Simulation summary

With r²SCAN, we obtain for Ag₄InNbS₆ in P3 a magnetization M of 0.00 μ_B/atom.
With r²SCAN, we obtain for BeGeAsP in Cc a magnetization M of 0.00 μ_B/atom.
Calculations on ZrW₂O₆ in P2₁/c with r²SCAN yield a magnetization M of 0.00 μ_B/atom.
With r²SCAN, we obtain for LiYSnWO₆ in P2₁ a magnetization M of 0.00 μ_B/atom.
Calculations on La₂IrGe₃ in Fmmm with r2SCAN+rVV10 yield a magnetization M of 0.00 μ_B/atom.
Calculations on LaLuB₂O₆ in P-1 with r²SCAN yield a magnetization M of 0.00 μ_B/atom.
Calculations on Zr₃Te₈O₂₂ in P-1 with r²SCAN yield a magnetization M of 0.00 μ_B/atom.
With r²SCAN, we obtain for VSeS in Imma a magnetization M of 0.34 μ_B/atom.
With HSE, we obtain for TiSiO₄ (titanium orthosilicate) in Cmcm a magnetization M of 0.00 μ_B/atom.
Calculations on rock-salt lead telluride in Fm-3m with r2SCAN+rVV10 yield a magnetization M of 0.00 μ_B/atom.
With r²SCAN, we obtain for Y2Co2BeSi in C2/m a magnetization M of 0.00 μ_B/atom.
With r²SCAN, we obtain for Hf₁₂Mo₄N₁₅ in P4/mmm (remark: the magnetic order is undecided) a magnetization M of 0.00 μ_B/atom.
Calculations on Pd₈InB in P3m1 with r²SCAN yield a magnetization M of 0.00 μ_B/atom.
Calculations on TaNb2O7F in Pmmn with r²SCAN yield a magnetization M of 0.00 μ_B/atom.
With r²SCAN, we obtain for Sc₄ZrN₅ in Immm a magnetization M of 0.00 μ_B/atom.
With HSE, we obtain for NdInO₃ (neodymium indate) in Pnma (remark: 4f moments left out) a magnetization M of 0.00 μ_B/atom.